DFT results

Formula & Space group & System & Theory & Result \\
\hline
lead cobalt tungstate (Pb2CoWO6) & C2/m & - & WC & average DOS within approximately ±0.2 eV of the Fermi level 0.483 states/eV per atom; spin polarization P close to the Fermi level -99.99 %; maximum spin magnetic moment on a single atom 2.573 μ_B \\
ordered TaSe0.75S1.25 & R3m & - & r2SCAN+D3(BJ) & average DOS within approximately ±0.4 eV of the Fermi level 0.449 states/eV per atom; energy relative to the Cm ordering with 58% unlike pairs 1.985 meV per atom \\
Ru2IrO6 & P-3m1 & - & r²SCAN & volume 9.4 A^3/atom \\
YAP (yttrium orthoaluminate) & - & +1% equibiaxial strain in (100) & LMBJ & theoretical Eg (direct) 6.744 eV \\
Hf3TiO8 & R-3m & at 15 GPa & r2SCAN+rVV10 & theoretical Eg (direct) 2.570 eV \\
ordered MoZrS2.5Te1.5 & P3m1 & lattice fixed to that of Mo2W2S5Te3 & rSCAN & average DOS within approximately ±0.4 eV of the Fermi level 0.317 states/eV per atom; spin polarization P close to the Fermi level 18.71 %; maximum spin magnetic moment on a single atom 0.412 μ_B \\
AuCuMg3Y2 & P1 & - & GGA-PBEsol & volume 22.6 A^3/atom \\
Cr3Se2Te2 & C2/m & (010)-layered antiferromagnetic order & HSEsol & theoretical band-gap energy 0.00 eV \\